SCAN run on hexagonal tungsten silicide in P6_222, +1.6% strain along the [11-20] axis, no transverse cell relaxation finished: energy relative to the unstrained cell = 4.582 meV/atom, uniaxial stress, positive in tension = 7.006 GPa
PET-OMat-S (machine-learned potential) run on tungstic oxide in P-42_1m, ε_biax = -0.75% in the (100) plane (remark: doubtful) finished: lowest optical phonon at the zone centre (negative if imaginary) = 25.79 cm⁻¹
PET-MAD-S 1.6 (machine-learned potential) run on MgRuTe in F-43m finished: volume = 19.9 Å³ per atom
r2SCAN+D3(BJ) run on TaAu6Al in P4/mmm finished: formation energy = -0.01 eV per atom